formula & symmetry & case & functional & modulus of elasticity in shear [GPa] & Young modulus [GPa] \\
\hline
CdAgTlSe$_2$ & P2$_1$/c, #14 & - & r²SCAN+rVV10 & 11 & 31 \\
MnO2 & P-31m & - & r²SCAN+U & 152.6 & 377 \\
HgB$_2$O$_3$F$_2$ & Cm, #8 & - & r²SCAN+rVV10 & 37 & 91 \\
W$_2$Ba$_4$K$_2$O$_{11}$ & P1, #1 & - & r2SCAN & 26 & 67 \\
Re$_2$KON$_3$ & Pm, #6 & without spin polarization & r²SCAN+rVV10 & 69.4 & 178 \\
Ir$_2$ScSi$_2$ & P4/nmm, #129 & - & r2SCAN & 57 & 156 \\
Ir$_4$ScErSi$_4$ & P4mm, #99 & - & PBE & 56 & 153 \\
Tl$_2$Nb$_4$C$_3$ & P$\bar{3}$m1, #164 & - & r2SCAN & 53.3 & 144 \\
NdBO3 & Pnma & - & PBE & 52 & 134 \\
TiTl$_2$F$_6$ & P$\bar{3}$m1, #164 & - & r²SCAN+rVV10 & 14 & 37 \\
GdCoIr2B2 & Cmmm & - & r2SCAN & 142.7 & 357 \\
CsOs2P2 & I4/mmm & no spin & r2SCAN & 33 & 84 \\